Simulation summary

| Compound | Theory | d(C–H) at the transition state for the bond being cleaved [Å] | Transition-state imaginary-mode wavenumber with immobile slab atoms, sign dropped [cm-1] | Bader charge on the adsorbate in the transition state (net) [e] | ZPE(TS) − ZPE(reactant state) [eV] |
|---|---|---|---|---|---|
| dissociation of adsorbed cyclo[C(CC)CHCHC(CH)CHCH] into cyclo[C(C)CHCHC(CC)CHCH]* and H* on Ru(0001) | rev-vdW-DF2 | 1.64 | 782 | -1.50 | -0.18 |